Simulation summary

Within r²SCAN+rVV10, a cubic Rb₂LiDyBr₆(110) slab [Fm-3m, #225] (top layer a half-occupied layer of Br, then Rb₂LiDyBr₂) (remark: 4f levels left out) is found to have a height of occupied surface states above the valence-band maximum (VBM) of 0.43 eV and a tensile surface stress τ averaged over in-plane directions of 0.0 N/m.

Within r2SCAN, a tetragonal HfNiCuSi₂(001) slab [I-4m2, #119] (top layer a half-occupied layer of NiCu, then Si) is found to have a vertical relaxation of surface nickel (negative towards the centre of the slab) of -0.50 Å and a vertical relaxation of surface copper (negative towards the centre of the slab) of -0.41 Å.

6H-Ba₃InRu₂O₉ was studied in r2SCAN, where its calculated minimum direct band gap equals 0.73 eV.

Within HSE06, a K-on-Mg antisite in cubic perovskite KMgF₃ (remark: further charges may be stable) is found to have a (0/1-) level relative to the valence band maximum of 1.38 eV and a (0/1-) level's depth below the conduction band minimum of 8.23 eV.

Within r2SCAN, Mn as a dilute alloying solute in hexagonal Mg₅Pd₂ [P6₃/mmc, #194] (remark: it replaces Mg) is found to have an E_sol at the solubility limit of 0.20 eV, a misfit volume ΔV of -3.2 Å³ per solute atom and an impurity magnetic moment of 4.1 Bohr magnetons.

a D023 Pd₃In(114) slab (top layer Pd₃In, then Pd₃In) was studied in r2SCAN, where its surface energy per unit area equals 1.3 J m-2.

Substitutional N on the O site in CaFe2O4-type BaLa₂O₄ (site 4c at 0.29 0.25 0.82, in the growth that favours it most) was studied in r²SCAN with HSE06 band edges, where its formation energy in the +3 charge state with the Fermi level at the valence band maximum equals -2.60 eV, its formation energy in the +2 charge state with the Fermi level at the valence band maximum equals -1.27 eV, its formation energy in the 0 charge state with the Fermi level at the valence band maximum equals 1.45 eV and its formation energy in the -1 charge state with the Fermi level at the valence band maximum equals 3.61 eV.

A Se-on-Mo antisite in 2H-MoSe₂ was studied in HSE06 (remark: further charges may be stable; The perfect crystal gains by a distortion that a defect or a carrier set off in another calculation, so it is probably unstable at 0 K, and these numbers are for the undistorted form), where its (0/1-) level relative to the valence band maximum equals 0.76 eV and its (0/1-) level's depth below the conduction band minimum equals 0.72 eV.

Within r²SCAN with HSE06 band edges, H at an interstitial site in tetragonal Mg₆CdZnO₈ [P4/mmm, #123] (in the growth that favours it most) is found to have a formation energy in the +1 charge state with the Fermi level at the valence band maximum of 0.62 eV and a formation energy in the -1 charge state with the Fermi level at the valence band maximum of 5.91 eV.

Within r2SCAN, a random alloy of MgSiPAs [I-42d] is found to have a formation energy per atom of -0.5 eV per atom.

A neutral In monovacancy in CuPt-ordered In₂AsP (site 3a at 0 0 0, In-rich) was studied in r²SCAN+rVV10, where its unrelaxed formation energy E_f equals 4.49 eV.

Within r²SCAN+rVV10 with HSE06 band edges, In on Sc's site in ScInTe3 [Cmc21] (in the growth that favours it most) is found to have a formation energy in the 0 charge state with the Fermi level at the valence band maximum of 0.13 eV and a formation energy in the -1 charge state with the Fermi level at the valence band maximum of 1.16 eV.

A Ge-on-Ca antisite in monoclinic Ca₂Ge₃O₈ [C2/m, #12] was studied in HSE06 (remark: further charges may be stable), where its (2+/1+) level relative to the valence band maximum equals 2.43 eV, its (2+/1+) level's depth below the conduction band minimum equals 2.63 eV, its (1+/0) level relative to the valence band maximum equals 2.45 eV and its (1+/0) level's depth below the conduction band minimum equals 2.61 eV.

The (110) surface of HoPO4 [I41/amd] (ending in 2 O over HoP) was studied in r2SCAN, where its surface energy per unit area equals 1.1 J m-2.

an orthorhombic Sc₂Te(100) slab [Pnma, #62] (top layer Te, then Sc) was studied in r2SCAN, where its vertical relaxation of surface tellurium (negative towards the centre of the slab) equals 0.05 Å.

Te on I's site in α-BeI2 [Ibam] (in equilibrium with the phases into which the crystal would decompose) was studied in r²SCAN+rVV10 with HSE06 band edges, where its midgap formation energy equals 1.28 eV.

Within r²SCAN+rVV10, the (11-1) surface of Cu2CdGeTe2Se2 [C2] (ending in Ge over CdTeSe) is found to have a workfunction of 5.1 eV.

a tetragonal NiRhAs(001) slab [P4/nmm, #129] (top layer Rh, then As) was studied in r2SCAN, where its vertical relaxation of surface rhodium (negative towards the centre of the slab) equals -0.18 Å.

An O monovacancy in orthorhombic LaSb₃O₉ [Cmcm, #63] (site 16h at 0.2 0.11 0.1) was studied in DD-RSH-CAM (remark: further charges may be stable), where its (2+/0) level relative to the valence band maximum equals 3.59 eV and its (2+/0) level's depth below the conduction band minimum equals 1.46 eV.

Within r2SCAN, a randomly substituted solid solution of Y₀.₂₅Sc₀.₇₅B₂ [P6/mmm, #191] is found to have a ⟨dNN(Y–B)⟩ of 2.62 Å and a ⟨dNN(Sc–B)⟩ of 2.57 Å.

Within r2SCAN, Sn as a dilute alloying solute in orthorhombic TiRu₃O₈ [Immm, #71] (remark: it replaces Ru; with a chemical potential of -1.38 eV for the replaced atom) is found to have a dissolution energy from the elemental solute of -3.05 eV.

The (11-23) surface of Sr2Zr7O16 [R-3] (ending in 2 O over 3 O, from the bulk band edges) was studied in HSE06, where its EA equals 1.7 eV.

an orthorhombic Cs₂Mn₃Te₄(010) slab [Ibam, #72] (top layer Mn, then CsTe₂) was studied in r²SCAN+rVV10, where its surface energy per unit area equals 0.4 J m-2.

an orthorhombic BaSrAg₂(011) slab [Amm2, #38] (top layer Sr, then Ag) was studied in r2SCAN, where its workfunction equals 2.4 eV.